Simulation summary

formula & theory & result \\
\hline
SiHMe(NMe2)2, 100 °C & B3LYP-D3(BJ) & transition-state energy on oxide 0.15 eV; reaction energy on oxide -0.80 eV \\
Si(NHEt)4, 300 °C & PBE-D3 & transition-state energy on oxide -0.01 eV; reaction energy on oxide -0.71 eV \\
GeMe2(OMe)2, 200 °C & B3LYP-D3(BJ) & transition-state energy on oxide 0.32 eV; reaction energy on oxide -0.27 eV \\
SiCl₄ (temp. 150°C) & PBE-D3 & transition-state energy on oxide 0.64 eV; reaction energy on oxide -0.38 eV; log10 of the exposure required for full coverage of the hole, in Pa·s 5.88; log10 of the fractional coverage θ on the less reactive surface -3.50 \\